Simulation summary

When Si-O bond breaking by acid hydrolysis (H₃O⁺, aqueous) in the SiF₃-OSiH₃ cluster model of SiO₂ (1 M etchant, 3 more waters treated explicitly, associative channel) is calculated with LC-ωPBE-D3(BJ)/SMD//B3LYP-D4 (remark: this method missed its lab check; probably too high, as the hydronium must stay beside the bond), the ΔG(separated reactants → adduct IM3) at 25 °C is 56.7 kJ/mol, the free energy of the Si–O bond-breaking transition state TS4 relative to the isolated reactants at 25 °C is 69.6 kJ/mol and the ΔG(separated reactants → product complex) at 25 °C is 56.4 kJ/mol.
When an MFM capacitor at V = 0 (film: Pca21 Hf₀.₅Zr₀.₅O₂ (001), both electrodes: TiN (111) with Ti termination) (8 cation planes thick, ordered alloy, rock-salt TiN strained to fit the film, abrupt single-domain model, polarization counted from cubic fluorite, with Ti in place of all the outermost cations at its top interface, polarized away from the top interface) is calculated with PBEsol on r²SCAN+rVV10 geometries (remark: not checked against measurements; the film became distorted at an interface), the internal electric field along the film normal (positive along the polarization) is -4.1 MV/cm.
When gaseous In(OH) (name: hydroxoindium) is calculated with binary-encounter-Bethe (BEB) theory on Hartree-Fock orbitals with an ωB97M-V threshold (remark: not checked against measurements), the electron-impact TICS at 70 eV is 6.00 Å², the electron-impact TICS at 100 eV is 5.98 Å², the electron-impact TICS at 200 eV is 5.05 Å², the electron-impact TICS at 500 eV is 3.19 Å² and the electron-impact TICS at 1000 eV is 2.01 Å².
When [Al(C₃H₅O₃)(H₂O)₄]²⁺ in aqueous solution (octahedral, singlet, ligand bound by 1 alcohol OH and 1 carboxyl O, protonated at coordinated alcohol O; ligand, in any protonation state: L-lactate) is calculated with ωB97M-V/SMD//B3LYP-D4 with no outer waters, the HOMO eigenvalue is -10.665 eV, the LUMO eigenvalue (state may have diffuse character) is 0.323 eV, the implicit-solvent free energy of solvation is -1058.6 kJ/mol and the μ about the COM is 23.64 D.